| Formula | Case | Functional | Result |
|---|---|---|---|
| gaseous SiCl3(OH) | name: trichloro(hydroxy)silane | ωB97M-V without VV10//ωB97X-D3(BJ) | dipole moment 1.56 D |
| isolated neutral Sc–Pt diatomic system | positive sign corresponds to δ+ on Pt, lowest electronic state obtained | scalar-relativistic r2SCAN | dipole moment (0.7 Å apart) -3.23 D; dipole moment (0.8 Å apart) -2.65 D; dipole moment (0.9 Å apart) -2.99 D; dipole moment (1 Å apart) -3.66 D; dipole moment (1.1 Å apart) -4.31 D; dipole moment (1.2 Å apart) -4.75 D |
| gaseous SiF(OH)2 | name: fluorodihydroxosilicon | ωB97M-V without VV10//ωB97X-D3(BJ) | dipole moment 2.54 D |
| isolated neutral Ar–Cd diatomic system | positive sign corresponds to δ+ on Cd, lowest electronic state obtained | scalar-relativistic r2SCAN | dipole moment (1.3 Å apart) -3.64 D; dipole moment (1.4 Å apart) -4.09 D; dipole moment (1.5 Å apart) -4.36 D; dipole moment (1.6 Å apart) -4.46 D; dipole moment (1.8 Å apart) -4.29 D; dipole moment (2 Å apart) -3.79 D |
| isolated neutral Pd–Tl diatomic system | positive sign corresponds to δ+ on Tl, lowest electronic state obtained | scalar-relativistic r2SCAN | dipole moment (1.5 Å apart) 1.17 D; dipole moment (1.6 Å apart) 1.16 D; dipole moment (1.8 Å apart) 0.96 D; dipole moment (2 Å apart) 0.77 D; dipole moment (2.2 Å apart) 0.85 D; dipole moment (2.4 Å apart) 1.09 D |
| gaseous BBrI | name: bromoiodoboron | ωB97M-V without VV10//ωB97X-D3(BJ) | dipole moment 0.48 D |
| gaseous Pt(PF3)3 | name: tris(trifluorophosphine)platinum | ωB97M-V without VV10//ωB97X-D3(BJ) | dipole moment 0.01 D |
| gaseous Ga(iPr-fmd) | iPr-fmd: N,N'-diisopropylformamidinato | PBE0-D3(BJ) | dipole moment 1.87 D; HOMO energy -5.87 eV; calculated HOMO-LUMO gap 4.79 eV; zero-point energy 564.0 kJ/mol; standard entropy at 298 K 476 J/(mol K); harmonic wavenumber of the strongest infrared band 1631 cm-1 |
| isolated neutral Al–Rb diatomic system | positive sign corresponds to δ+ on Rb, lowest electronic state obtained | scalar-relativistic r2SCAN | dipole moment (1.8 Å apart) 7.07 D; dipole moment (2 Å apart) 7.19 D; dipole moment (2.2 Å apart) 7.30 D; dipole moment (2.4 Å apart) 7.51 D; dipole moment (2.6 Å apart) 7.88 D; dipole moment (2.8 Å apart) 8.42 D |
| gaseous SiCl2(CH2CH2CH3)(OSiH2OSiH2OSiH2Cl) | - | ωB97X-D3(BJ) | dipole moment 2.74 D |
| isolated neutral Be–Rh diatomic system | positive sign corresponds to δ+ on Rh, lowest electronic state obtained | scalar-relativistic r2SCAN | dipole moment (1.5 Å apart) 1.14 D; dipole moment (1.6 Å apart) 1.11 D |
| gaseous IrF6 | name: iridium hexafluoride | ωB97M-V without VV10//ωB97X-D3(BJ) | dipole moment 0.00 D |